## Cs4 Ge2 Hg3 Se12 Zn3 [C2, No. 5], temperature: 100
Boltzmann equation in r2SCAN results
r2SCAN BTE lattice thermal conductivity at 100 K, averaged over x, y and z: 0.57 W m⁻¹ K⁻¹
lattice contribution to the thermal conductivity along the least conducting axis at 100 K, calculated by solving the BTE with the r²SCAN functional: 0.41 W m⁻¹ K⁻¹
ratio of maximum to minimum directional lattice thermal conductivity at 100 K from the Boltzmann transport equation with the r2SCAN functional: 1.74
average phonon linewidth-to-frequency ratio at 100 K from the Boltzmann transport equation with r2SCAN: 1.68 %
coherence fraction κC/(κP + κC) at 100 K from r2SCAN BTE calculations: 16.47 %